Calculated properties

Crystal, Case, Theory, Remark, Result
"amorphous mixed oxide of indium, gallium and zinc in the atomic proportions 1:3:6", "O atom (bonded to 1 Ga and 3 Zn; 3.15 Å from the defect) at interstitial H (charge -1; as a hydroxyl; nearest metals Zn at 2.4 Å, Zn at 2.4 Å, Ga at 2.6 Å, In at 2.7 Å and Ga at 3.0 Å)", r²SCAN, "not checked against measurements; a learned potential made the glass; metals trap two of the electrons, and in HSE06 such forms are almost never as stable as charge +1; includes a lasting rearrangement of the glass; without the cell's charged background, about 0.2 eV higher per unit of positive charge; with the core hole its sign may differ", initial-state oxygen 1s core-electron binding energy minus its mean value in the film without defects 0.00 eV; initial-state chemical shift of the O 1s XPS binding energy from the same atom's defect-free value -0.27 eV
amorphous ternary oxide containing indium and gallium in a mole ratio of 3 to 1, "O atom (bonded to 2 In and 1 Ga; 3.85 Å from the defect) at two interstitial H from a split H2 (charge 0; as one H on metal and a hydroxyl; the metals nearest to either H are In at 1.9 Å, In at 2.4 Å, Ga at 2.4 Å, In at 2.5 Å and In at 2.9 Å)", r²SCAN, not checked against measurements; a learned potential made the glass; with the core hole its sign may differ, initial-state oxygen 1s core-electron binding energy minus its mean value in the film without defects 0.42 eV; initial-state chemical shift of the O 1s XPS binding energy from the same atom's defect-free value 0.27 eV
"amorphous mixed oxide of indium, gallium and zinc in the atomic proportions 1:1:2", "O atom (bonded to 2 In, 1 Ga and 2 Zn; 3.29 Å from the defect) at an O vacancy with one H 3.1 Å away (charge -1; as H on metal; the missing O was bonded to 2 Ga and 1 Zn; the metals nearest to the vacant site are In at 1.8 Å, Zn at 2.1 Å, Ga at 2.7 Å, In at 3.0 Å and Ga at 3.1 Å)", r²SCAN, "not checked against measurements; a learned potential made the glass; it may ionize in a larger cell; metals trap two of the electrons, and in HSE06 such forms are almost never as stable as charge +1; without the cell's charged background, about 0.2 eV higher per unit of positive charge; with the core hole its sign may differ", initial-state oxygen 1s core-electron binding energy minus its mean value in the film without defects -0.59 eV; initial-state chemical shift of the O 1s XPS binding energy from the same atom's defect-free value -0.58 eV
"amorphous mixed oxide of indium, gallium and zinc in the atomic proportions 4:1:1", "O atom (bonded to 2 In and 1 Ga; 2.86 Å from the defect) at interstitial H (charge +1; as a hydroxyl; nearest metals Zn at 2.4 Å, Zn at 2.5 Å, In at 2.6 Å, Ga at 2.6 Å and Ga at 2.8 Å)", r²SCAN, "not checked against measurements; a learned potential made the glass; without the cell's charged background, about 0.2 eV higher per unit of positive charge; with the core hole its sign may differ", initial-state oxygen 1s core-electron binding energy minus its mean value in the film without defects -0.19 eV; initial-state chemical shift of the O 1s XPS binding energy from the same atom's defect-free value 0.08 eV
"amorphous mixed oxide of indium, gallium and zinc in the atomic proportions 2:1:3", "O atom (bonded to 3 In and 1 Zn; 2.87 Å from the defect) at an O vacancy (charge 0; the missing O was bonded to 3 In and 1 Zn; nearest metals In at 1.7 Å, Zn at 1.9 Å, In at 2.5 Å, In at 2.6 Å and In at 3.2 Å)", r²SCAN, not checked against measurements; a learned potential made the glass; includes a lasting rearrangement of the glass; with the core hole its sign may differ, initial-state oxygen 1s core-electron binding energy minus its mean value in the film without defects 0.45 eV; initial-state chemical shift of the O 1s XPS binding energy from the same atom's defect-free value 0.25 eV
amorphous ternary oxide containing indium and gallium in a mole ratio of 1 to 5, "O atom (of a hydroxyl; neighbours Ga at 2.00 Å (which has 5 O), In at 2.22 Å (6 O), In at 2.32 Å (5 O); H at 0.991 Å; 0.99 Å from the defect) at interstitial H (charge +1; as a hydroxyl; nearest metals Ga at 2.5 Å, Ga at 2.6 Å, In at 2.8 Å, Ga at 2.8 Å and In at 2.9 Å)", r²SCAN, "not checked against measurements; a learned potential made the glass; without the cell's charged background, about 0.2 eV higher per unit of positive charge; with the core hole its sign may differ", initial-state oxygen 1s core-electron binding energy minus its mean value in the film without defects 0.60 eV; initial-state chemical shift of the O 1s XPS binding energy from the same atom's defect-free value 1.49 eV
amorphous ternary oxide containing indium and zinc in a mole ratio of 2 to 1, "O atom (bonded to 3 In and 1 Zn; 3.97 Å from the defect) at an O vacancy holding one H (charge +1; as H on metal; the missing O was bonded to 3 In and 1 Zn; nearest metals In at 1.9 Å, In at 2.3 Å, In at 2.3 Å, Zn at 2.7 Å and In at 3.3 Å)", r²SCAN, "not checked against measurements; a learned potential made the glass; without the cell's charged background, about 0.2 eV higher per unit of positive charge; with the core hole its sign may differ", initial-state oxygen 1s core-electron binding energy minus its mean value in the film without defects 0.04 eV; initial-state chemical shift of the O 1s XPS binding energy from the same atom's defect-free value 0.14 eV
amorphous In-Zn oxide (In:Zn = 5:1), "O atom (bonded to 3 In; 3.32 Å from the defect) at interstitial H (charge -1; as H on metal; nearest metals In at 1.9 Å, In at 2.0 Å, Zn at 2.7 Å, In at 3.2 Å and In at 3.4 Å)", r²SCAN, "not checked against measurements; a learned potential made the glass; usually not the lowest form at this charge; without the cell's charged background, about 0.2 eV higher per unit of positive charge; with the core hole its sign may differ", initial-state oxygen 1s core-electron binding energy minus its mean value in the film without defects -0.59 eV; initial-state chemical shift of the O 1s XPS binding energy from the same atom's defect-free value -0.17 eV
amorphous In-Ga-Zn oxide (In:Ga:Zn = 1:4:1), "O atom (neighbours Ga at 1.82 Å (which has 4 O), Ga at 1.87 Å (5 O), Zn at 1.94 Å (4 O)), defect-free, quenched sample 6", r²SCAN, not checked against measurements; a learned potential made the glass, initial-state oxygen 1s core-electron binding energy minus its mean value in the film without defects -0.30 eV
amorphous ternary oxide containing indium and zinc in a mole ratio of 1 to 1, "O atom (bonded to 1 In and 3 Zn; 2.77 Å from the defect) at interstitial H (charge -1; as H on metal; nearest metals Zn at 1.7 Å, Zn at 1.8 Å, Zn at 2.8 Å, Zn at 3.1 Å and In at 3.5 Å)", r²SCAN, "not checked against measurements; a learned potential made the glass; usually not the lowest form at this charge; without the cell's charged background, about 0.2 eV higher per unit of positive charge; with the core hole its sign may differ", initial-state oxygen 1s core-electron binding energy minus its mean value in the film without defects 0.03 eV; initial-state chemical shift of the O 1s XPS binding energy from the same atom's defect-free value -0.47 eV
amorphous In-Ga-Zn oxide (In:Ga:Zn = 3:1:1), "O atom (bonded to 3 In and 1 Ga; 2.74 Å from the defect) at interstitial H (charge +1; as a hydroxyl; nearest metals In at 2.5 Å, Ga at 2.6 Å, In at 2.7 Å, In at 2.7 Å and In at 2.7 Å)", r²SCAN, "not checked against measurements; a learned potential made the glass; without the cell's charged background, about 0.2 eV higher per unit of positive charge; with the core hole its sign may differ", initial-state oxygen 1s core-electron binding energy minus its mean value in the film without defects 0.18 eV; initial-state chemical shift of the O 1s XPS binding energy from the same atom's defect-free value 0.06 eV
amorphous In-Zn oxide (In:Zn = 1:3), "O atom (bonded to 4 Zn; 3.16 Å from the defect) at an O vacancy with one H 4.1 Å away (charge -1; as H on metal; the missing O was bonded to 1 In and 3 Zn; the metals nearest to the vacant site are In at 1.4 Å, Zn at 1.8 Å, Zn at 2.1 Å, Zn at 2.7 Å and Zn at 3.3 Å)", r²SCAN, "not checked against measurements; a learned potential made the glass; it may ionize in a larger cell; metals trap two of the electrons, and in HSE06 such forms are almost never as stable as charge +1; without the cell's charged background, about 0.2 eV higher per unit of positive charge; with the core hole its sign may differ", initial-state oxygen 1s core-electron binding energy minus its mean value in the film without defects -0.21 eV; initial-state chemical shift of the O 1s XPS binding energy from the same atom's defect-free value 0.10 eV
amorphous ternary oxide containing indium and zinc in a mole ratio of 1 to 5, "O atom (bonded to 1 In and 2 Zn; to 1 In and 3 Zn without the defect; 1.69 Å from the defect) at interstitial H (charge -1; as a hydroxyl; nearest metals Zn at 2.4 Å, Zn at 2.4 Å, In at 2.6 Å, Zn at 2.7 Å and In at 2.9 Å)", r²SCAN, "not checked against measurements; a learned potential made the glass; it may ionize in a larger cell; metals trap two of the electrons, and in HSE06 such forms are almost never as stable as charge +1; without the cell's charged background, about 0.2 eV higher per unit of positive charge; with the core hole its sign may differ", initial-state oxygen 1s core-electron binding energy minus its mean value in the film without defects -0.29 eV; initial-state chemical shift of the O 1s XPS binding energy from the same atom's defect-free value -0.58 eV
amorphous ternary oxide containing gallium and zinc in a mole ratio of 1 to 1, "O atom (bonded to 1 Ga and 3 Zn; 3.12 Å from the defect) at interstitial H (charge +1; as a hydroxyl; nearest metals Zn at 2.4 Å, Zn at 2.4 Å, Zn at 2.4 Å, Zn at 2.7 Å and Ga at 2.7 Å)", r²SCAN, "not checked against measurements; a learned potential made the glass; without the cell's charged background, about 0.2 eV higher per unit of positive charge; with the core hole its sign may differ", initial-state oxygen 1s core-electron binding energy minus its mean value in the film without defects 0.13 eV; initial-state chemical shift of the O 1s XPS binding energy from the same atom's defect-free value 0.00 eV
amorphous ternary oxide containing gallium and zinc in a mole ratio of 5 to 1, "O atom (bonded to 2 Ga and 1 Zn; 2.37 Å from the defect) at interstitial H (charge -1; as H on metal; nearest metals Zn at 1.7 Å, Ga at 1.7 Å, Zn at 2.5 Å, Ga at 2.9 Å and Ga at 3.1 Å)", r²SCAN, "not checked against measurements; a learned potential made the glass; usually not the lowest form at this charge; without the cell's charged background, about 0.2 eV higher per unit of positive charge; with the core hole its sign may differ", initial-state oxygen 1s core-electron binding energy minus its mean value in the film without defects -0.49 eV; initial-state chemical shift of the O 1s XPS binding energy from the same atom's defect-free value -0.43 eV
amorphous ternary oxide containing gallium and zinc in a mole ratio of 1 to 5, "O atom (bonded to 4 Zn; 3.72 Å from the defect) (the higher in shift of 2 such) at an O vacancy (charge +2; the missing O was bonded to 2 Ga and 1 Zn; nearest metals Ga at 2.1 Å, Zn at 2.6 Å, Zn at 3.0 Å, Ga at 3.3 Å and Zn at 3.4 Å)", r²SCAN, "not checked against measurements; a learned potential made the glass; without the cell's charged background, about 0.2 eV higher per unit of positive charge; with the core hole its sign may differ", initial-state oxygen 1s core-electron binding energy minus its mean value in the film without defects 0.37 eV; initial-state chemical shift of the O 1s XPS binding energy from the same atom's defect-free value -0.02 eV